First-principles data

| Crystal | Symmetry | System | Functional | ħω_p (Drude) [eV] |
|---|---|---|---|---|
| LiCuAl2 | Fm-3m | - | r2SCAN, from the optical spectrum | 5.82 |
| Sr3Tl2H2 | I4/mmm | wavelength: 633, thickness: 10 | r2SCAN+rVV10, from the optical spectrum | 4.53 |
| K2Lu3Zn6Ge4 | P-3m1 | wavelength: 633, thickness: 10 | r2SCAN, from the optical spectrum | 3.01 |
| T2 phase W5SiB2 | - | - | r2SCAN, from the optical spectrum | 5.19 |
| ScNb2AlC2 | P6_3/mmc | - | r2SCAN, from the optical spectrum | 4.14 |
| Pt4Al4Si3 | P-43m | - | r2SCAN, from the optical spectrum | 3.98 |
| SrPtN | P4/mmm | - | r2SCAN, from the optical spectrum | 5.37 |
| ScCBr | C2/m | - | r2SCAN+rVV10, from the optical spectrum | 3.73 |
| Ti4CCl4 | P-3m1 | - | r2SCAN, from the optical spectrum | 1.92 |
| YCu2Al | Fm-3m | - | r2SCAN, from the optical spectrum | 4.98 |
| HfTe4 | P4/nmm | - | r2SCAN, from the optical spectrum | 5.65 |
| LuCBr | C2/m | - | r2SCAN+rVV10, from the optical spectrum | 3.91 |
| LiMgCd2 | Fm-3m | - | r2SCAN, from the optical spectrum | 8.04 |
| BaIrIn2 | Cmcm | - | r2SCAN+rVV10, from the optical spectrum | 3.67 |
| Zr4CN3 | Pm-3m | - | r2SCAN, from the optical spectrum | 7.06 |
| LiZr2N2Br2 | R-3m | - | r2SCAN, from the optical spectrum | 2.03 |